Computed values

| Formula | Space group | Theory | Remark | Result |
|---|---|---|---|---|
| Pd-Au-In-Sn compound Pd$_{3}$AuIn$_{5}$Sn$_{3}$ | Cm | DFT-PBEsol | - | DOS near E$_{F}$ (about ±0.4 eV) 0.348 states/eV per atom |
| Mn-Co-Ga compound Mn$_{3}$Co$_{4}$Ga | P4/mmm | MACE-MPA-0 (machine-learned potential) | without LO-TO splitting | top zone-centre optical mode 285 1/cm |